Q: What does GGA-PBEsol give for CsKLi₂Te₄Zr (P2, #3)?
A: The transverse sound velocity vt of the polycrystalline aggregate is 1.368 km s⁻¹ and the elastic-constant Debye temperature TD is 138.3 K.

Task: estimate the mBEEF result for PRu₂SiSr (I4mm, #107).
Answer: formation energy from the elements -0.79 eV atom⁻¹